## Cs2Pt3As4 (Fmmm)
r²SCAN results
net magnetic moment μ: 0.00 μ_B/atom